DFT results

## Cs2LiMnBr6 in P-3m1, trigonal
r²SCAN+U+rVV10 results
⟨q_Bader⟩(Cs): 0.86 e
⟨q_Bader⟩(Li): 0.90 e
⟨q_Bader⟩(Mn): 1.40 e
⟨q_Bader⟩(Br): -0.67 e

## MgAg6Zn2 in C2/c, monoclinic
r²SCAN results
⟨q_Bader⟩(Mg): 1.57 e
⟨q_Bader⟩(Ag): -0.36 e
⟨q_Bader⟩(Zn): 0.30 e

## InSbSeS2 in P21/m
r²SCAN+rVV10 results
⟨q_Bader⟩(In): 1.33 e
⟨q_Bader⟩(Sb): 1.20 e
⟨q_Bader⟩(Se): -0.72 e
⟨q_Bader⟩(S): -0.90 e

## NiRh4Pt5 in Pmmm, orthorhombic
r²SCAN results
⟨q_Bader⟩(Ni): 0.44 e
⟨q_Bader⟩(Rh): 0.19 e
⟨q_Bader⟩(Pt): -0.24 e

## CdAl2B28 in P1
r²SCAN results
⟨q_Bader⟩(Cd): 1.07 e
⟨q_Bader⟩(Al): 2.41 e
⟨q_Bader⟩(B): -0.21 e

## Li3AlAs2 in Ibam, orthorhombic
r²SCAN results
⟨q_Bader⟩(Li): 0.88 e
⟨q_Bader⟩(Al): 1.99 e
⟨q_Bader⟩(As): -2.31 e

## Cs3Sb2Br3Cl6 in P-3m1
r²SCAN+rVV10 results
⟨q_Bader⟩(Cs): 0.88 e
⟨q_Bader⟩(Sb): 1.59 e
⟨q_Bader⟩(Br): -0.65 e
⟨q_Bader⟩(Cl): -0.64 e

## CaScAlSiO6 in P21/c, monoclinic
r²SCAN results
⟨q_Bader⟩(Ca): 1.63 e
⟨q_Bader⟩(Sc): 2.13 e
⟨q_Bader⟩(Al): 2.57 e
⟨q_Bader⟩(Si): 3.32 e
⟨q_Bader⟩(O): -1.61 e

## C16H12F16I2N2 in P-1, triclinic
r²SCAN+rVV10 results
⟨q_Bader⟩(C): 0.77 e
⟨q_Bader⟩(H): 0.04 e
⟨q_Bader⟩(N): -1.34 e
⟨q_Bader⟩(I): 0.22 e
⟨q_Bader⟩(F): -0.66 e

## La12Co6Ni in Im-3, cubic
r²SCAN results
⟨q_Bader⟩(La): 0.82 e
⟨q_Bader⟩(Co): -1.28 e
⟨q_Bader⟩(Ni): -1.60 e

## Ba3P3I2 in Pnma, orthorhombic
r²SCAN+rVV10 results
⟨q_Bader⟩(Ba): 1.41 e
⟨q_Bader⟩(P): -0.89 e
⟨q_Bader⟩(I): -0.78 e

## ordered Ba0.5Sr0.5Pt in Amm2, orthorhombic
r²SCAN results
⟨q_Bader⟩(Ba): 1.21 e
⟨q_Bader⟩(Sr): 1.37 e
⟨q_Bader⟩(Pt): -1.29 e